First-principles data

At the PBE level, NiPdPt2Co4O8 (C2/m) shows a D(E) averaged from about 0.4 eV below to about 0.4 eV above EF of 0.368 states/eV per atom, a spin polarization near EF of -1.60 % and an energy of mixing ΔE_mix (reference states: PdPtCo2O4 and NiPtCo2O4, both in space group P2/m) of -0.957 meV/atom.